Computed values

We ran r2SCAN+U on Mg2ZnNiO4 (P2/m) and found that its elastic stiffness constant C44 is 104 GPa, its elastic stiffness constant C55 is 99.6 GPa, its elastic stiffness constant C66 is 109 GPa, its elastic stiffness constant C15 is 14.5 GPa, its elastic stiffness constant C25 is -13.6 GPa and its elastic stiffness constant C35 is -3.0 GPa.

When AgCu2MnSe4 (I-42m) is calculated with r2SCAN, the elastic stiffness constant C11 is 70.8 GPa, the elastic stiffness constant C12 is 57.2 GPa, the elastic stiffness constant C13 is 56.3 GPa, the elastic stiffness constant C33 is 68.9 GPa, the elastic stiffness constant C44 is 14.2 GPa and the elastic stiffness constant C66 is 17.1 GPa.

When CeScS3 (Pnma) is calculated with r2SCAN, the elastic stiffness constant C44 is 28.0 GPa, the elastic stiffness constant C55 is 44.2 GPa and the elastic stiffness constant C66 is 49.4 GPa.

We ran r2SCAN on intermetallic CaY2Co (C2/m, monoclinic) and found that its elastic stiffness constant C44 is 16.2 GPa, its elastic stiffness constant C55 is 18.0 GPa, its elastic stiffness constant C66 is 17.7 GPa, its elastic stiffness constant C15 is 7.4 GPa, its elastic stiffness constant C25 is 0.7 GPa and its elastic stiffness constant C35 is 1.2 GPa.

We ran r2SCAN on TeO2 (C2, monoclinic) and found that its elastic stiffness constant C46 is 3.5 GPa.

When Mg8Cu2Au (C2/m) is calculated with r2SCAN, the elastic stiffness constant C44 is 40.0 GPa, the elastic stiffness constant C55 is 16.7 GPa, the elastic stiffness constant C66 is 29.7 GPa, the elastic stiffness constant C15 is -9.3 GPa, the elastic stiffness constant C25 is -1.9 GPa and the elastic stiffness constant C35 is 4.6 GPa.

We ran r2SCAN on intermetallic La2Y3In (Cmmm, orthorhombic) and found that its elastic stiffness constant C11 is 73.2 GPa, its elastic stiffness constant C12 is 14.9 GPa, its elastic stiffness constant C13 is 30.4 GPa, its elastic stiffness constant C22 is 54.5 GPa, its elastic stiffness constant C23 is 27.2 GPa and its elastic stiffness constant C33 is 58.6 GPa.

We ran r2SCAN on intermetallic LaPdPb (P-62m, hexagonal) and found that its elastic stiffness constant C11 is 124 GPa, its elastic stiffness constant C12 is 52.5 GPa, its elastic stiffness constant C13 is 62.4 GPa, its elastic stiffness constant C33 is 122 GPa and its elastic stiffness constant C44 is 39.0 GPa.

When Pt2InBi2 (P21/m) is calculated with r2SCAN, the elastic stiffness constant C44 is 29.9 GPa, the elastic stiffness constant C55 is 35.4 GPa, the elastic stiffness constant C66 is 6.4 GPa, the elastic stiffness constant C15 is -5.6 GPa, the elastic stiffness constant C25 is -5.5 GPa and the elastic stiffness constant C35 is 5.9 GPa.

We ran r2SCAN on intermetallic Ag3Au2In2 (C2/m, monoclinic) and found that its elastic stiffness constant C44 is 30.7 GPa, its elastic stiffness constant C55 is 18.9 GPa, its elastic stiffness constant C66 is 40.2 GPa, its elastic stiffness constant C15 is -0.2 GPa, its elastic stiffness constant C25 is 0.7 GPa and its elastic stiffness constant C35 is 0.2 GPa.

We ran r2SCAN on Hf4C2N (C2/m) and found that its elastic stiffness constant C44 is 127 GPa, its elastic stiffness constant C55 is 120 GPa, its elastic stiffness constant C66 is 137 GPa, its elastic stiffness constant C15 is 32.6 GPa, its elastic stiffness constant C25 is -23.8 GPa and its elastic stiffness constant C35 is -28.3 GPa.

When vanadium molybdenum sulfide (V2MoS6) (C2/m, monoclinic) is calculated with r2SCAN+rVV10, the elastic stiffness constant C44 is 46.1 GPa, the elastic stiffness constant C55 is 33.9 GPa, the elastic stiffness constant C66 is 32.9 GPa, the elastic stiffness constant C15 is 13.4 GPa, the elastic stiffness constant C25 is 2.5 GPa and the elastic stiffness constant C35 is 26.1 GPa.

When intermetallic Ca2Pd3AgSn4 (P-4m2, tetragonal) is calculated with r2SCAN, the elastic stiffness constant C11 is 106 GPa, the elastic stiffness constant C12 is 50.6 GPa, the elastic stiffness constant C13 is 76.6 GPa, the elastic stiffness constant C33 is 114 GPa and the elastic stiffness constant C66 is 17.8 GPa.

When intermetallic Ba2Zn2Ga3 (C2/m, monoclinic) is calculated with r2SCAN, the elastic stiffness constant C11 is 70.5 GPa, the elastic stiffness constant C12 is 14.9 GPa, the elastic stiffness constant C13 is 18.0 GPa, the elastic stiffness constant C22 is 83.6 GPa, the elastic stiffness constant C23 is 21.2 GPa and the elastic stiffness constant C33 is 74.0 GPa.

We ran r2SCAN+rVV10 on Ca4NTe2 (I4/mmm, tetragonal) and found that its elastic stiffness constant C11 is 86.5 GPa, its elastic stiffness constant C12 is 20.5 GPa, its elastic stiffness constant C13 is 30.3 GPa, its elastic stiffness constant C33 is 106 GPa, its elastic stiffness constant C44 is 16.3 GPa and its elastic stiffness constant C66 is 32.4 GPa.

When titanium niobium oxide (Ti3NbO8) (C2/m, monoclinic) is calculated with r2SCAN+U, the elastic stiffness constant C11 is 298 GPa, the elastic stiffness constant C12 is 157 GPa, the elastic stiffness constant C13 is 201 GPa, the elastic stiffness constant C22 is 412 GPa, the elastic stiffness constant C23 is 156 GPa and the elastic stiffness constant C33 is 298 GPa.

When C2H7N (P2_1/c, monoclinic) is calculated with r2SCAN+rVV10 (remark: elastically unstable), the elastic stiffness constant C44 is 8.4 GPa, the elastic stiffness constant C55 is 7.5 GPa, the elastic stiffness constant C66 is 0.9 GPa, the elastic stiffness constant C15 is 0.6 GPa, the elastic stiffness constant C25 is -4.3 GPa and the elastic stiffness constant C35 is 0.5 GPa.

We ran r2SCAN on Ti10AuSb5 (I422) and found that its elastic stiffness constant C11 is 237 GPa, its elastic stiffness constant C12 is 105 GPa, its elastic stiffness constant C13 is 66.7 GPa, its elastic stiffness constant C33 is 225 GPa, its elastic stiffness constant C44 is 52.8 GPa and its elastic stiffness constant C66 is 85.3 GPa.

We ran r2SCAN on magnesium hafnium oxide (Mg2HfO4) (C2/m, monoclinic) and found that its elastic stiffness constant C11 is 191 GPa, its elastic stiffness constant C12 is 83.9 GPa, its elastic stiffness constant C13 is 113 GPa, its elastic stiffness constant C22 is 273 GPa, its elastic stiffness constant C23 is 97.0 GPa and its elastic stiffness constant C33 is 260 GPa.

We ran r2SCAN on strontium zinc tantalum oxide (Sr3ZnTa2O9) (P-3m1, trigonal) and found that its elastic stiffness constant C11 is 269 GPa, its elastic stiffness constant C12 is 112 GPa, its elastic stiffness constant C13 is 103 GPa, its elastic stiffness constant C33 is 284 GPa, its elastic stiffness constant C44 is 61.1 GPa and its elastic stiffness constant C14 is 15.0 GPa.

When barium calcium antimonide (BaCaSb) (P4/nmm, tetragonal) is calculated with r2SCAN+rVV10, the elastic stiffness constant C11 is 57.6 GPa, the elastic stiffness constant C12 is 20.5 GPa, the elastic stiffness constant C13 is 14.5 GPa, the elastic stiffness constant C33 is 61.0 GPa, the elastic stiffness constant C44 is 14.0 GPa and the elastic stiffness constant C66 is 32.6 GPa.

When magnesium zinc oxide (MgZnO2) (Pna2_1, orthorhombic) is calculated with r2SCAN, the elastic stiffness constant C44 is 47.0 GPa, the elastic stiffness constant C55 is 46.5 GPa and the elastic stiffness constant C66 is 44.8 GPa.

We ran r2SCAN on intermetallic La2Ag3Sn2 (C2/m, monoclinic) and found that its elastic stiffness constant C11 is 111 GPa, its elastic stiffness constant C12 is 48.6 GPa, its elastic stiffness constant C13 is 38.6 GPa, its elastic stiffness constant C22 is 110 GPa, its elastic stiffness constant C23 is 50.0 GPa and its elastic stiffness constant C33 is 111 GPa.

When C2H7N4O5PZn (P2_1/c, monoclinic) is calculated with r2SCAN+rVV10, the elastic stiffness constant C46 is 4.7 GPa.

We ran r2SCAN+rVV10 on C6H10MnN8O (P-1, triclinic) and found that its elastic stiffness constant C44 is 6.8 GPa, its elastic stiffness constant C55 is 11.0 GPa, its elastic stiffness constant C66 is 14.1 GPa, its elastic stiffness constant C14 is 0.1 GPa, its elastic stiffness constant C15 is -0.6 GPa and its elastic stiffness constant C16 is -1.8 GPa.

When vanadium arsenide (VAs2) (C2/m, monoclinic) is calculated with r2SCAN, the elastic stiffness constant C44 is 129 GPa, the elastic stiffness constant C55 is 100 GPa, the elastic stiffness constant C66 is 91.7 GPa, the elastic stiffness constant C15 is 6.2 GPa, the elastic stiffness constant C25 is 16.8 GPa and the elastic stiffness constant C35 is -13.0 GPa.

We ran r2SCAN on intermetallic MgIrIn2 (Cmcm, orthorhombic) and found that its elastic stiffness constant C44 is 28.6 GPa, its elastic stiffness constant C55 is 62.3 GPa and its elastic stiffness constant C66 is 39.3 GPa.

When SrAgS2O8 (P-1, triclinic) is calculated with r2SCAN, the elastic stiffness constant C44 is 24.4 GPa, the elastic stiffness constant C55 is 32.9 GPa, the elastic stiffness constant C66 is 26.8 GPa, the elastic stiffness constant C14 is -12.0 GPa, the elastic stiffness constant C15 is 2.8 GPa and the elastic stiffness constant C16 is 4.8 GPa.

We ran r2SCAN on Sm2SiO4Te (Pbcm, orthorhombic) and found that its elastic stiffness constant C11 is 228 GPa, its elastic stiffness constant C12 is 94.7 GPa, its elastic stiffness constant C13 is 72.1 GPa, its elastic stiffness constant C22 is 194 GPa, its elastic stiffness constant C23 is 70.8 GPa and its elastic stiffness constant C33 is 190 GPa.

We ran r2SCAN on yttrium platinum tin germanide (Y2Pt4SnGe3) (P-4m2, tetragonal) and found that its elastic stiffness constant C11 is 151 GPa, its elastic stiffness constant C12 is 91.4 GPa, its elastic stiffness constant C13 is 142 GPa, its elastic stiffness constant C33 is 190 GPa, its elastic stiffness constant C44 is 40.9 GPa and its elastic stiffness constant C66 is 3.0 GPa.

When intermetallic V6Mo3Cr (P2_1/m, monoclinic) is calculated with r2SCAN, the elastic stiffness constant C46 is -26.3 GPa.

We ran r2SCAN on intermetallic Sc4Pd3Pt (R-3m, rhombohedral) and found that its elastic stiffness constant C11 is 187 GPa, its elastic stiffness constant C12 is 102 GPa, its elastic stiffness constant C13 is 97.5 GPa, its elastic stiffness constant C33 is 191 GPa, its elastic stiffness constant C44 is 38.3 GPa and its elastic stiffness constant C14 is -5.7 GPa.